Calculated properties

| formula | space group | system | method | remark | result |
|---|---|---|---|---|---|
| strontium disilicide | - | slab model of the (11$\bar{2}$0) surface, ~10 Å thick, outermost Sr replaced by Ba | GGA-PBEsol | doubtful | density of states N(E) averaged over approximately E$_F$ ± 0.2 eV 0.273 states/eV per atom |
| Na$_2$NbO$_6$Ta | Fm$\bar{3}$m | - | GGA-PBE | - | Poisson's ratio (Hill) 0.260; longitudinal wave speed c$_L$ in a polycrystal 7.773 km/s; shear sound speed (polycrystalline) 4.428 km/s; elastic Debye temperature θ$_D$ 630.0 K |
| CdSSe$_2$Zn$_2$ | Cm | - | PET-OMAD-S (machine-learned potential) | - | lowest zone-center optical phonon frequency (negative if imaginary) 50.67 1/cm |
| magnesium metatitanate | C2/m | - | r2SCAN meta-GGA | - | direction-averaged hole mass m$_h$ (harmonic mean) 2.294 m₀ |